Computed values

1. Ta$_{2}$GeSn (#187): PBEsol density 8.675 g/cm³, mean distance to the nearest neighbour 2.589 Å, lattice constant a 4.436 Å, lattice constant c 12.43 Å, mean distance from the Ta site to its 4 nearest neighbours 2.612 Å
2. AlPSe$_{3}$ (#148): r²SCAN+rVV10 density 4.366 g/cm³, mean distance to the nearest neighbour 2.394 Å, lattice constant a 6.379 Å, lattice constant c 19.09 Å, mean distance from the Al site to its 6 nearest neighbours 2.560 Å